Calculated properties

Compound, Symmetry, Case, Functional, Remark, Result
GdFe4Ge2, Pnnm, -, PBE+U, -, highest spin magnetic moment among all atomic sites 6.970 Bohr magnetons
tetragonal Pb4FeRuTa2O12, I4/mmm, -, HSE06, -, highest spin magnetic moment among all atomic sites 3.976 Bohr magnetons
orthorhombic Ca2MgCr2O7 (calcium magnesium chromium oxide), Cmc2_1, -, r²SCAN, -, highest spin magnetic moment among all atomic sites 2.080 Bohr magnetons
tetragonal RbYCr2O6 (rubidium yttrium chromium oxide), P4/mmm, spins alternating (100) planes, PBE, -, highest spin magnetic moment among all atomic sites 1.526 Bohr magnetons; energy relative to the FM-initialized state -37.06 meV per Cr atom
Li4MnNi3O8, R-3m, -, PBE+U, -, highest spin magnetic moment among all atomic sites 3.100 Bohr magnetons
MnSnO3, R3c, -1.5% biaxial strain in the (0001) plane, PBEsol, -, "highest spin magnetic moment among all atomic sites 4.300 Bohr magnetons; E_strained − E_unstrained 5.231 meV/atom; average in-plane normal stress (+ tensile, − compressive) -4.545 GPa"
BiMn3O6, P63mc, -, r²SCAN, -, highest spin magnetic moment among all atomic sites 3.760 Bohr magnetons
Cu6RuPdN2, P4/mmm, -, PBE, doubtful, highest spin magnetic moment among all atomic sites 1.429 Bohr magnetons